First-principles data

* SrV(AsO4)2 (C2/m), (001) surface, ending in half a plane of Sr over O: r²SCAN+U surface energy γ 0.77 J m-2